Simulation summary

Crystal & Symmetry & System & Functional & Remark & Result \\
\hline
monoclinic hafnium dioxide & No. 14 & missing O atom paired with W on the Hf site, charge +2, spin 1, on the O site with 3 Hf at a mean 2.08 Å, about C1 symmetry, nucleus: O with 1 W at 2.17 Å and 3 Hf at 2.17 to 2.23 Å, 2.17 Å from the atom with the most spin & PBEsol on HSE06 geometries & - & ¹⁷O hyperfine coupling (A$_{xx}$ + A$_{yy}$ + A$_{zz}$)/3 -4.05 MHz; anisotropic part b of the ¹⁷O hyperfine interaction (A∥ = a$_{iso}$ + 2b) -2.06 MHz; ¹⁷O C$_Q$ -1.35 MHz; net spin within the atom's Voronoi cell 0.052 electrons \\
Si(111) carrying a monolayer of OH, one on every top Si & - & one impact of a neutral 25 eV Ar atom, normal incidence, aimed 0.1 Å from the highest Si atom, on a line passing 0.70 Å from H 2.1 Å above the top and 0.18 Å from O 1.7 Å above the top, slab at 0 K, depth measured below the host's highest atom, negative above it & r2SCAN molecular dynamics & one trajectory, not a mean & lattice kinetic energy of the slab at time 82.7 fs 10.55 eV; lattice kinetic energy of the slab at time 123.3 fs 4.26 eV; lattice kinetic energy of the slab at time 164 fs 4.98 eV; lattice kinetic energy of the slab at time 205.1 fs 4.58 eV; lattice kinetic energy of the slab at time 245.4 fs 4.55 eV; lattice kinetic energy of the slab at time 286.1 fs 5.19 eV \\
bimolecular gas-phase exchange SiBr$_4$ + SiH$_2$Cl$_2$ → SiHBr$_3$ + SiHBrCl$_2$ & - & - & PW6B95-D3(BJ)//ωB97X-D3(BJ) & not checked against measurements & Δ‡H at 298 K (singlet PES, referenced to separated reactants) 163.9 kJ/mol \\
rutile SnO2 & P42/mnm & N on O's site next to Zn on Sn's site, in its lowest form at each charge & DFT-HSE06 & not checked against measurements & (3+/2+) CTL above the VBM 1.68 eV; dε(+3/+2)/dP, referenced to the VBM -14 meV/GPa; pressure coefficient of E$_C$ − ε(+3/+2) 69 meV/GPa \\
Re diffusion along the Σ5 (210)[001] symmetric tilt grain boundary in bcc Mo & - & - & DFT-PBEsol & the same calculation in r2SCAN missed its lab check; may depend on the cell's width & solute segregation energy from the preferred site in bulk molybdenum (negative for binding) -0.31 eV \\
the reaction N2H4* → 2 NH2* on Ir(111) precovered with 3.1 acac per nm² & - & 1.61 nm² cell, acac: acetylacetonate & r2SCAN+rVV10//rev-vdW-DF2 & not checked against measurements; the layer rearranges into a higher form than its reference, and a lower one may exist; the layer rearranges into a lower form than its reference; the layer has a lower arrangement that the search missed; the search may have missed a lower arrangement of the layer & Δ$_r$E for separately adsorbed species 0.10 eV \\
gallium(III) nitride & - & Fe interstitial, orientation-averaged, defect charge +2, spin moment 4 μ$_B$, neglecting scattering by free electrons and holes & r2SCAN + T-matrix and Boltzmann transport & this method missed its lab check on dopants that give free carriers; the defect's scattering is probably a little low; leaves out scattering by the defect's spin or reorientation & lattice thermal conductivity at 300 K for a defect concentration of 1 × 10¹⁷ cm⁻³ 240 W/mK; lattice thermal conductivity at 300 K for a defect concentration of 1 × 10¹⁸ cm⁻³ 232 W/mK; κ$_{lat}$(300 K) at a defect concentration of 1×10¹⁹ cm⁻³ 186 W/mK; κ$_{latt}$(300 K) at a defect concentration of 1×10²⁰ cm⁻³ 90.6 W/mK; κ$_L$ at 300 K with 1 × 10²¹ defects/cm³ 32.6 W/mK \\
*CH$_4$ → *CH$_3$ + *H on the Si/Ti-terminated Ti$_5$Si$_3$(0001) facet & - & - & harmonic transition-state theory on rev-vdW-DF2 & this method missed its lab check on barriers; the program warned about an electronic state & lg(k$_{fwd}$/s⁻¹) at 200 °C 8.2; lg(k$_{fwd}$/s⁻¹) at 300 °C 8.7; lg(k$_{fwd}$/s⁻¹) at 400 °C 9.1; log10 of the reverse rate coefficient in s⁻¹ per surface site at 300 °C, for unit coverages of the reacting species -6.3; log10 of the reactive sticking probability at 300 °C -3.3 \\